{"formula": "bare Ni(111)", "case": "ordered monolayer of the phosphonic acid C12H27O3P (R-PO(OH)2 → RPO3H* + ½ H2, R = dodecyl), 3.21 molecules per nm², 1 per cell", "xc": "optB88-vdW on rev-vdW-DF2 geometries", "remark": "not checked against measurements", "reaction energy per molecule (from the uncoated surface and the gas, negative if favourable) [eV]": -2.89}
{"formula": "unsupported (010) nanosheet comprising 6 cationic layers of orthorhombic Pca21-Hf₀.₅Zr₀.₅O₂", "case": "polar axis c, Hf and Zr in alternate planes, 2×1 cell, bare, doped with 1 La for Hf and 1 interstitial H per 53 Å² cell, dopants in the second cation layer", "xc": "r²SCAN on r²SCAN+rVV10 geometries", "remark": "the same calculation in r2SCAN+rVV10 missed its lab check; the doped film is only metastable with the dopants in the middle; includes a lasting rearrangement of the host with the dopants in the middle", "segregation energy from the film's middle (negative if favorable) [eV per La]": -0.501}
{"formula": "single Ni atom adsorbed on Ta(110) at a biaxial strain of −1.5%", "xc": "transition-state theory on RPBE with r²SCAN+rVV10's prefactor", "remark": "not checked against measurements", "rate per path of hopping in the easiest direction (25 °C) [s⁻¹]": 50000, "rate per path of hopping in the easiest direction (100 °C) [s⁻¹]": 1.7e+06, "rate per path of hopping in the easiest direction (250 °C) [s⁻¹]": 9e+07, "rate per path of hopping in the easiest direction (400 °C) [s⁻¹]": 8.2e+08}
{"formula": "H interstitial in an amorphous In-Sn mixed oxide (In:Sn = 5:1 by moles of metal)", "case": "155-atom sample no. 2, Fermi level at the conduction band minimum, against ½H2", "xc": "DFT-r2SCAN", "remark": "a learned potential made the glass; the activation energy is too high, to judge by measurements on In-Ga-Zn oxides", "lowest formation energy plus long-range migration barrier (charge +1) [eV]": -0.62}
{"formula": "dissociative ionization of gaseous PH₂(NiPr₂) into PH(NiPr₂) + H⁺ + 2 e⁻ by electron impact", "xc": "CCSD(T)//ωB97X-D3(BJ)", "remark": "not checked against measurements", "thermochemical threshold energy at 0 K [eV]": 16.67}
{"formula": "gaseous Ga(NCO)2", "case": "name: bis(isocyanato)gallium", "xc": "binary-encounter-Bethe (BEB) theory on Hartree-Fock orbitals with an ωB97M-V threshold", "remark": "this method missed its lab check", "peak total electron-impact ionization cross section [Å²]": 10.4}
{"formula": "the gas-phase ligand exchange YCl3 + SiH2I2 → YCl2I + SiH2ClI", "xc": "ωB97M-V//ωB97X-D3(BJ)", "remark": "not checked against measurements", "activation enthalpy at 298 K (from separated reactants, singlet path) [kJ/mol]": 11.0}
{"formula": "6-layer stack of BN in Ab Bc Ab Bc Ca Ab stacking", "case": "sites lettered from the bottom, anions in capitals", "xc": "DFT (LDA)", "remark": "not checked against measurements", "lattice constant (fixed at the lone layer's) [Å]": 2.489, "electrostatic potential step (vacuum above minus below) [mV]": 446.4, "out-of-plane 2D polarization (positive upward) [pC/m]": 3.953}
{"formula": "cubic yttrium oxide", "sg": "Ia3̄", "case": "Ge_Y-V_O, charge 0, spin 1/2, on the Y site with 6 O at a mean 2.28 Å, about C1 symmetry, nucleus: Y with 5 O at 2.16 to 2.35 Å, 3.68 Å from the atom with the most spin", "xc": "DFT-HSE06", "remark": "this charge is never the stable one", "net spin on the atom (in its Voronoi cell) [electrons]": 0.058, "net s spin on the atom (in its PAW sphere) [electrons]": 0.002, "net p spin on the atom (in its PAW sphere) [electrons]": 0.013, "net d spin on the atom (in its PAW sphere) [electrons]": 0.015, "net f spin on the atom (in its PAW sphere) [electrons]": 0.001}
{"formula": "Ar at the Σ11 (332)[11̄0] symmetric tilt grain boundary in bcc Mo", "case": "most stable interstitial site, one solute atom per 0.93 nm²", "xc": "DFT-r2SCAN", "remark": "this method missed its lab check", "segregation energy from a substitutional site in bulk Mo (negative if bound) [eV]": -0.80}
{"formula": "rutile SnO2", "sg": "P42/mnm", "case": "S on O's site, charge +1, spin 1/2, about C2v symmetry, nucleus: O with 3 Sn at 2.06 to 2.08 Å, 2.98 Å from the atom with the most spin, mean of 4 alike", "xc": "DFT-HSE06", "remark": "this charge is never the stable one", "net p spin on the atom (in its PAW sphere) [electrons]": 0.025}
{"formula": "Ge(110) covered with hydrogen except at the reacting site", "case": "band of the antisymmetric Ge-H stretch of GeH3 bonded to Ge (2 modes per cell) at the reacting site before the step GeH3* → GeH* + H2(g) (at two bonded surface atoms (Ge-GeH3 and Ge-H)), 1.4 nm² cell", "xc": "r²SCAN+rVV10", "remark": "not checked against measurements", "infrared intensity (per cell, field normal to the surface) [km/mol]": 0.9}
{"formula": "reaction Ru(C6H6)(chd)* → Ru(cyclo[CH2CHCHCHCHCH])(C6H6)* + H* on Al-terminated RuAl(100) precovered with 1.2 chd per nm²", "case": "1.61 nm² cell, chd: 1,3-cyclohexadiene", "xc": "RPBE//rev-vdW-DF2", "remark": "the reactant is unbound in this method, so this means little", "activation barrier from the adsorbed reactant [eV]": 1.63}
{"formula": "hydroxylated α-Al2O3(0001), with 15.3 bridging OH per nm²", "case": "adsorbed product of the step O-WCl4* + H2O → O-WCl3(OH)* + HCl (earlier: WCl5 binds at O-H and loses Cl as HCl), coverage 0.73 per nm²", "xc": "r²SCAN on r²SCAN+rVV10 geometries", "remark": "the product may have lower forms", "shift of the vacuum level by the adsorbate (relative to the adsorbate-free surface) [eV]": 1.70}
{"formula": "Ti2AlC", "sg": "P63/mmc", "case": "MAX-phase structure, in shear on (0001) along [1-100], other stresses relaxed", "xc": "DFT-r2SCAN", "remark": "not checked against measurements", "engineering shear strain at the peak stress [%]": 11.5}
{"formula": "a-GaZnO (Ga:Zn = 1:5)", "case": "O atom (bonded to 2 Ga and 1 Zn; 2.54 Å from the defect) at an O vacancy holding one H (charge -1; as H on metal; the missing O was bonded to 1 Ga and 3 Zn; nearest metals Ga at 1.6 Å, Zn at 1.8 Å, Zn at 2.1 Å, Zn at 2.7 Å and Ga at 3.2 Å)", "xc": "DFT-r2SCAN", "remark": "such values missed their lab check; a learned potential made the glass; metals trap two of the electrons, and in HSE06 such forms are almost never as stable as charge +1", "quadrupole coupling C_Q of ¹⁷O [MHz]": 4.66, "field-gradient asymmetry η": 0.70}